Calculated properties

Formula  Space group  Method  Result
monoclinic V2Mg3Si4O14  C2/c, no. 15  r2SCAN+U  volume magnetization μ_0M 0.18 T
tetragonal Ru2VTi  P4/mmm, no. 123  r2SCAN  volume magnetization μ_0M 0.14 T; spin polarization ratio at the Fermi level 65 %
monoclinic YGdI6  C2, no. 5  r2SCAN+rVV10  volume magnetization μ_0M 0.24 T
La2MnGa6  Fm-3m  r2SCAN  volume magnetization μ_0M 0.18 T; spin polarization ratio at the Fermi level 8 %
Sc6NiIn2  P-62m  r2SCAN  volume magnetization μ_0M 0.19 T; spin polarization ratio at the Fermi level 69 %
Co3Ga  Fm-3m  r2SCAN  volume magnetization μ_0M 1.28 T; spin polarization ratio at the Fermi level -61 %
trigonal SnHfCrO6  P-31c, no. 163  r2SCAN+U  volume magnetization μ_0M 0.23 T
monoclinic CdCuLi2Cl6  C2/c, no. 15  r2SCAN+U  volume magnetization μ_0M 0.053 T
brannerite (Ti2UO6)  -  r2SCAN+U  volume magnetization μ_0M 0.21 T
tetragonal Al2Pt9Mn  P4/mmm, no. 123  r2SCAN  volume magnetization μ_0M 0.30 T; spin polarization ratio at the Fermi level 17 %
monoclinic C10H18MnN4O10  C2/m, no. 12  r2SCAN+U+rVV10  volume magnetization μ_0M 0.15 T
tetragonal Cu2NiMn  P4/mmm, no. 123  r2SCAN  volume magnetization μ_0M 1.17 T; spin polarization ratio at the Fermi level -3 %
rhombohedral Nb6AmKCl18  R3, no. 146  r2SCAN+rVV10  volume magnetization μ_0M 0.12 T; spin polarization ratio at the Fermi level 80 %
monoclinic V3Nb4FeSe20  Pm, no. 6  r2SCAN+rVV10  volume magnetization μ_0M 0.11 T; spin polarization ratio at the Fermi level 42 %
orthorhombic EuCaBaSb2  Cmc2_1, no. 36  r2SCAN+rVV10  volume magnetization μ_0M 0.44 T; spin polarization ratio at the Fermi level 100 %
monoclinic Mg3MnO8B2  C2/m, no. 12  r2SCAN+U  volume magnetization μ_0M 0.27 T